formula & space group & case & experiment & functional & remark & result \\
\hline
RuCoCuAl & P4mm & +3% shear strain between [001] and [110] & - & HSE06 & doubtful: the cells may be in different spin or electronic states, so their differences needn't come from the stated change & density of states within about 0.2 eV of the Fermi level 0.350 states/eV per atom; spin polarisation near the Fermi level -43.81 %; largest spin moment on one atom 1.746 μB \\
Sr2Pd4As3 & I-4m2 & - & - & LDA & - & density of states within about 0.2 eV of the Fermi level 0.465 states/eV per atom \\
HfNbMoS6 & R3 & - & - & LDA & not the ground state & density of states within about 0.2 eV of the Fermi level 0.690 states/eV per atom; largest spin moment on one atom 0.000 μB \\
HfNbPtS6 & P3m1 & - & - & LDA & - & density of states within about 0.2 eV of the Fermi level 0.283 states/eV per atom \\
Y3PSb2 & P-3m1 & -0.75% (0001) biaxial strain & - & HSE06 & - & density of states within about 0.2 eV of the Fermi level 0.118 states/eV per atom; energy relative to the unstrained cell 1.140 meV/atom; mean in-plane stress, positive in tension -0.900 GPa \\
In3PSb2 & Cm & - & - & PBEsol & doubtful: the cells may differ in a second way, such as a distortion that only some of them made, so their differences needn't come from the stated change & density of states within about 0.2 eV of the Fermi level 0.343 states/eV per atom \\
Co4Fe3Pd & P-6m2 & - & - & OFR2 & - & density of states within about 0.2 eV of the Fermi level 1.158 states/eV per atom; spin polarisation near the Fermi level -74.84 %; largest spin moment on one atom 2.619 μB \\
BaAu & Pnma & - & - & AM05 & - & density of states within about 0.2 eV of the Fermi level 0.630 states/eV per atom \\
MoPt4Ni3 & I4/mmm & - & - & r2SCAN & - & density of states within about 0.2 eV of the Fermi level 1.284 states/eV per atom \\
SnTiSSe3 & Pm & - & - & r2SCAN+rVV10 & - & density of states within about 0.2 eV of the Fermi level 0.221 states/eV per atom \\
Ir4Cu & I4/m & - & - & LDA & - & density of states within about 0.2 eV of the Fermi level 0.886 states/eV per atom \\
TaPt6Sn & P4/mmm & -4.5% (001) biaxial strain & - & r2SCAN & - & density of states within about 0.2 eV of the Fermi level 0.591 states/eV per atom; energy relative to the unstrained cell 80.36 meV/atom; mean in-plane stress, positive in tension -19.29 GPa \\
Si3Ta2C2N3 & R3m & P = 16 GPa & - & LDA & - & density of states within about 0.2 eV of the Fermi level 0.186 states/eV per atom \\
LiO & Fm-3m & - & - & r2SCAN & - & density of states within about 0.2 eV of the Fermi level 1.225 states/eV per atom; mean Fermi velocity 2.543 10⁵ m/s; energy relative to the P63/mmc structure 590.6 meV/atom \\
TiAl3-type VPt3 & - & - & VPt3 (phase not stated): ordered moment = 1 μB (for V, 1.7 K, atomically ordered) & WC & - & density of states within about 0.2 eV of the Fermi level 0.929 states/eV per atom; mean Fermi velocity 3.102 10⁵ m/s; spin polarisation near the Fermi level 27.07 %; largest spin moment on one atom 0.504 μB \\
PtRu & R-3m & - & - & r2SCAN & - & density of states within about 0.2 eV of the Fermi level 1.363 states/eV per atom; mean Fermi velocity 4.484 10⁵ m/s; shear modulus (Hill average) 152.0 GPa; Young's modulus (Hill average) 391.2 GPa; elastic constant C11 504.4 GPa; elastic constant C12 232.0 GPa \\
CaRh2O6 & P-31m & - & - & SCAN & doubtful: the average over energy may be far from the value at the Fermi level itself, and can even change the other way & density of states within about 0.2 eV of the Fermi level 0.459 states/eV per atom \\
MnTe & P42/mnm & - & MnTe (NiAs type, P63/mmc): ordered moment = 5 μB (for Mn) & PBEsol+SOC & not the ground state & density of states within about 0.2 eV of the Fermi level 0.531 states/eV per atom; largest spin moment on one atom 4.269 μB; largest orbital moment on one atom, in size 0.026 μB \\
Rh2Au & P-3m1 & - & - & PBEsol & - & density of states within about 0.2 eV of the Fermi level 1.330 states/eV per atom; mean Fermi velocity 3.559 10⁵ m/s \\
CoPd4Ni2Cu & P4mm & - & - & PBEsol & - & density of states within about 0.2 eV of the Fermi level 1.213 states/eV per atom; spin polarisation near the Fermi level -67.75 %; shear modulus (Hill average) 81.14 GPa; Young's modulus (Hill average) 214.9 GPa; elastic constant C11 323.1 GPa; elastic constant C12 115.2 GPa \\
Cu3Au-type TiPt3 & - & - & - & LDA & doubtful & density of states within about 0.2 eV of the Fermi level 0.484 states/eV per atom \\
Rh2Al3 & P-3m1 & - & - & AM05 & - & density of states within about 0.2 eV of the Fermi level 0.577 states/eV per atom \\
Ti2VSSe5 & P3m1 & +1.5% shear strain between [11-20] and [1-100] & - & OFR2 & - & density of states within about 0.2 eV of the Fermi level 0.368 states/eV per atom; spin polarisation near the Fermi level 42.22 %; largest spin moment on one atom 1.228 μB \\
Ce2Rh3Al & R-3m & - & - & PBEsol & - & density of states within about 0.2 eV of the Fermi level 1.431 states/eV per atom; shear modulus (Hill average) 43.17 GPa; Young's modulus (Hill average) 118.0 GPa; elastic constant C11 243.7 GPa; elastic constant C12 73.73 GPa; elastic constant C13 107.5 GPa \\
Ti2CoNiSi2 & R3m & - & - & WC & - & density of states within about 0.2 eV of the Fermi level 0.675 states/eV per atom \\
ZnCu4In & F-43m & - & - & LDA & - & density of states within about 0.2 eV of the Fermi level 0.413 states/eV per atom \\
YPd2Al & P63/mmc & -1% biaxial strain in the (0001) plane & - & vdW-DF2 & - & density of states within about 0.2 eV of the Fermi level 0.547 states/eV per atom \\
Mn4GaZn & Cmmm & using the Mn4GaAl cell parameters & - & r2SCAN & - & density of states within about 0.2 eV of the Fermi level 0.924 states/eV per atom \\
PdV2Te6 & C2/m & - & - & optPBE-vdW & - & density of states within about 0.2 eV of the Fermi level 0.701 states/eV per atom \\
copper carbodiimide & R-3m & [0001] axis strained by -4.5%, remaining dimensions unchanged & - & TM & - & density of states within about 0.2 eV of the Fermi level 0.459 states/eV per atom; mean Fermi velocity 4.089 10⁵ m/s; energy relative to the unstrained cell 26.54 meV/atom; uniaxial stress, positive in tension -18.95 GPa \\
Ti3Pd2PtIn3 & P-62m & uniaxial strain ∥ [0001]: +3.6% & - & HSE06 & - & density of states within about 0.2 eV of the Fermi level 0.319 states/eV per atom; spin polarisation near the Fermi level -10.94 %; largest spin moment on one atom 0.739 μB \\
Gd2Ni2In & P4/mbm & - & - & PBEsol & - & density of states within about 0.2 eV of the Fermi level 0.710 states/eV per atom; spin polarisation near the Fermi level -6.66 %; shear modulus (Hill average) 37.02 GPa; Young's modulus (Hill average) 97.36 GPa; elastic constant C11 127.1 GPa; elastic constant C12 65.96 GPa \\